Computed values

At the SevenNet-0 (machine-learned potential) level, FeLaS3 (space group Pm-3m) (remark: without LO-TO splitting) shows a highest zone-center phonon frequency of 324 cm-1.
According to PET-OMat-S (machine-learned potential), AlTiN2 (space group P3m1) has a shear modulus (Hill average) of 88.00 GPa, a Young's modulus (Hill average) of 228.8 GPa, an elastic constant C11 of 324.5 GPa, an elastic constant C12 of 126.2 GPa, an elastic constant C13 of 123.4 GPa and an elastic constant C33 of 322.2 GPa. Experimentally, Ti0.5Al0.5N (alloy) has a Young's modulus of 450 GPa (film, sputtered coating, approximate value, residual stress -1.5 GPa).
At the LDA level, Hf2PbBaO6 (space group P4/mmm) shows a calculated smallest direct gap of 3.690 eV.
According to rigid-ion Morse (force field), Ti3Ba4O10 (space group Cmce) (+1.2% uniaxial strain along [010]) (remark: doubtful) has an energy relative to the unstrained cell of 1.254 meV/atom and a uniaxial stress, positive in tension of 2.399 GPa.
At the r2SCAN level, Na5LiS6 (space group Amm2) shows a volume of 21.4 Å³/atom.
At the PBEsol level, a free-standing 2D crystal of GeS (+1% biaxial strain in its plane) shows an ionization energy of 4.75 eV.
According to PBEsol, Ti2Zr3N5 (space group C2/m) (+6.75% shear strain between [001] and [010]) has a density of states within about 0.2 eV of the Fermi level of 0.385 states/eV per atom, an energy relative to the unstrained cell of 30.92 meV/atom and a shear stress of 13.49 GPa.
At the r2SCAN level, Zn3SeTe2 (space group P3m1) (+2% biaxial strain in the (0001) plane) shows a mean electron effective mass of 0.13 m_e.
According to PBEsol, Sn2Ir (space group Fm-3m) has a density of states within about 0.2 eV of the Fermi level of 0.437 states/eV per atom, a mean Fermi velocity of 7.581 10⁵ m/s, a Drude plasma energy (mean over directions) of 5.975 eV and a resistivity times mean free path, ρλ (mean over directions) of 11.36 10⁻¹⁶ Ω m².
According to PBEsol, SnCO4 (space group Cc) (+1% biaxial strain in the (001) plane) has an energy relative to the unstrained cell of 0.515 meV/atom and a mean in-plane stress, positive in tension of 1.047 GPa.
At the PET-OMat-S (machine-learned potential) level, Li2FeCoP2 (space group P-4m2) (remark: without LO-TO splitting) shows a highest zone-center phonon frequency of 403 cm-1.
At the r2SCAN level, ErCs3Br6 (space group Fm-3m) shows a net magnetic moment of 0.30 μB/atom.
At the PBE level, Si2CO6 (space group C222) shows a density of 2.562 g/cm³, a mean distance to the nearest neighbour of 1.489 Å, a lattice constant a of 4.927 Å, a lattice constant b of 8.174 Å, a lattice constant c of 5.284 Å and a mean distance from the C site to its 4 nearest neighbours of 1.385 Å.
According to LDA, CuSr2SbO6 (space group Fm-3m) has a net magnetic moment of 0.00 μB/atom.
According to PBEsol, CrTi2N3 (space group P-3m1) (on the lattice of Ti2MoN3) has a net magnetic moment of 0.38 μB/atom.
At the r2SCAN level, a free-standing 2D crystal of Ga6TeS2Se3 (remark: doubtful) shows an electron affinity of 3.58 eV.